First-principles data

Formula  Case  Functional  Remark  Calculated doping-induced band gap change between the host-like band edges [eV]
InAlP2 (P-4m2) containing 1.4×10²¹ Cd atoms/cm³ in place of 12.5% of the In atoms  chemically ordered alloy, periodic neutral impurities, r2SCAN lattice of the undoped host, spin-orbit coupling neglected  LAK on r2SCAN geometries  the same calculation in HSE06 missed its lab check  -0.052